Simulation summary

KNi3P2 (P-3m1) | r²SCAN | calculated E_gap: 0.00 eV
NaLaS₂ (I4₁/amd, No. 141) | r2SCANh | calculated E_gap: 3.34 eV
Bi₂SF₄ (R-3m, No. 166) | HSE06 | calculated E_gap: 3.27 eV
(C₂H₃N₃)₂(I₂) (P-1, No. 2) | HSE06 | calculated E_gap: 3.30 eV
Ba2ThO4 (Pbam) | HSE06 | calculated E_gap: 4.54 eV
Li₄PdN₂ (Immm, No. 71) | r²SCAN | calculated E_gap: 0.05 eV
Na₇LiGe₂O₈ (P1, No. 1) | HSE06 | calculated E_gap: 4.78 eV
Pt₂Ge (Fm-3m, No. 225) | PBE | calculated E_gap: 0.00 eV
TaNb₂Os₄Ir (Cmmm, No. 65) | r²SCAN | calculated E_gap: 0.00 eV
Li₂MoF₅ (C2/m, No. 12) | r2SCAN+U | calculated E_gap: 4.61 eV
TlY₃Se₅ (P2₁/m, No. 11) | HSE06 | calculated E_gap: 2.11 eV
OsPS (P2₁/c, No. 14) | r2SCAN+rVV10 | calculated E_gap: 1.57 eV